Simulation summary

compound  symmetry  case  functional  result
Zr3CP  R3c  -  optB88-vdW  density of states within about 0.4 eV of the Fermi energy 0.628 states/eV per atom
VNb2CN2  P-6m2  Bi substituting for V, 1 in 4  LDA  density of states within about 0.4 eV of the Fermi energy 0.489 states/eV per atom
PtRu3  Pm-3m  neutral Ru antisite on the Pt site (Ru_Pt), supercell of 32 atoms  TPSS  density of states within about 0.4 eV of the Fermi energy 1.024 states/eV per atom
Ge2SiC  R3m  Mn atom occupying a Si lattice site (Mn_Si), substitution level 1/7  LDA  density of states within about 0.4 eV of the Fermi energy 0.179 states/eV per atom; degree of spin polarisation around E_F -32.44 %; total spin moment per cell 2.953 μ_B
ordered WSe0.5Te1.5  Pm  neutral vacancy on the W sublattice (V_W) (site 3 of 4), supercell of 24 atoms  rev-vdW-DF2  density of states within about 0.4 eV of the Fermi energy 0.429 states/eV per atom
Hf2ZrSe5Te  P3m1  Bi substituting for Te, 1 in 4  r²SCAN+rVV10  density of states within about 0.4 eV of the Fermi energy 0.172 states/eV per atom
C15 Zn2Hf  -  Cu atom occupying a Zn lattice site (Cu_Zn), Cu doping level: 25%  LDA  density of states within about 0.4 eV of the Fermi energy 0.993 states/eV per atom
SrN2  I4/mmm  neutral H at an interstitial site (H_i), supercell of 24 atoms  r²SCAN+D3(BJ)  density of states within about 0.4 eV of the Fermi energy 0.495 states/eV per atom